GGA-PBEsol predicts that the (11-20) HfTeH2 surface (R3m, No. 160) (5.3 Å film) has a theoretical band-gap energy of 0.68 eV.
r²SCAN gives RhPdGa (I4mm, No. 107) an average volume per atom of 14.1 Å^3/atom.
WC gives MoNi2Al (P4/mmm, No. 123) (remark: without LO-TO splitting) a highest optical phonon frequency at Γ of 336 cm⁻¹.
r²SCAN gives the (11-20) MgSc2Se surface (R-3m, No. 166) (9.0 Å film) a DOS within ~0.2 eV of EF of 0.821 states/eV per atom.
MACE-MPA-0 (machine-learned potential) predicts that Al_Ga (next to 6 Ga, 3 Rh, 4 Ru and 1 Sc) in ScRu2RhGa4 (R-3m, No. 166) (1 in 16) has a substitution energy E_sub of -0.66 eV.
optPBE-vdW predicts that Nb8Zr (C2/m, No. 12) has a DOS within ~0.4 eV of EF of 1.427 states/eV per atom.
r²SCAN predicts that BaPt4Pd8 (C2/m) has a unit-cell parameter a of 10.59 angstrom, a cell parameter along the b axis of 9.183 angstrom and a c lattice constant of 5.284 angstrom.
HSE06 gives Sn substituting for Al (site 2 of 3) in La2Au3GaAl4 (P-4m2) (12.5% Sn) a DOS within ~0.4 eV of EF of 0.350 states/eV per atom.
rev-vdW-DF2 gives the (11-20) PtAg2Cu4 surface (R3m, No. 160) (6.8 Å film) a work function of 4.67 eV.
r2SCAN+D3(BJ) predicts that ScIn4AlN6 (P3m1, No. 156) has a theoretical largest energy gap near the Fermi level of 0.920 eV and a theoretical E_gap (HOMO-LUMO) of 0.920 eV.
GGA-PBEsol predicts that Fe3Nb3SO11 (P1, No. 1) (far pair) (remark: not the ground state) has a unit-cell parameter a of 7.949 angstrom, a cell parameter along the b axis of 8.102 angstrom, a c lattice constant of 8.461 angstrom and a d_min(S–S) of 3.808 angstrom.
r²SCAN predicts that Si substituting for Bi in KLi6BiO6 (R-3m) (1 in 4) has a net spin magnetisation per cell of 1 μB and a maximum local spin moment of 0.134 μB.
BLYP predicts that Si substituting for Ga (4-fold site) in Ca2TaIr4Ga3 (C222) (1 in 9) has a DOS within ~0.4 eV of EF of 0.500 states/eV per atom.
GAM predicts that Zr6FeSn2 (P-62m, No. 189) has an E_f of -0.32 eV/atom.
LDA gives the (10-11) surface of MnPt2Sn4 (R-3m) (11.1 Å film) a work function of 4.34 eV.
HSE06 gives the (010) surface of Ti6RuCu5 (Cmm2) (6.5 Å film) (remark: doubtful: it includes the strain energy of another functional's geometry) a surface energy σ of 1.79 J m-2.
HSE06 gives Bi substituting for Al (6-fold site) in Al2SiO5 (Pnnm) (1 in 8) (remark: doubtful: the result may have an error that comes from the set-up or the analysis) an average of the 6 shortest interatomic distances from the doping site of 2.356 angstrom.
HSE06 gives Cu substituting for Au in MnPd9Au2 (P4/mmm) (1 in 4) a substitution energy E_sub of -0.10 eV.
GGA-PBEsol predicts that neutral Cu_Co in Ru2CoCu (P-6m2, No. 187) (36-atom cell) has a mean outward displacement of first-shell atoms from the defect site of 0.027 angstrom and a largest displacement magnitude among host-lattice atoms of 0.039 angstrom.
HSE06 gives the (010) InGa2AlO6 surface (C2/c, No. 15) (9.0 Å film) a theoretical band-gap energy of 2.89 eV.
GGA-PBEsol predicts that Rb2AgRhCl6 (P-3m1, No. 164) has an electron band mass of 1.30 m_e.
r2SCAN+rVV10 gives CoPd7 (C2/m, No. 12) a DOS within ~0.4 eV of EF of 1.118 states/eV per atom, a degree of spin polarisation around EF of -30.91 % and a maximum local spin moment of 2.373 μB.
r²SCAN gives Cl_F (site 4 of 5) in NaZr2VF11 (C2/m, No. 12) (1 in 22) a net spin magnetisation per cell of 6 μB and a maximum local spin moment of 2.409 μB.
GGA-PBEsol gives neutral V_Li in LiHSe (Cc, No. 9) (72-atom cell, from the pure elements) an E_form of 3.41 eV.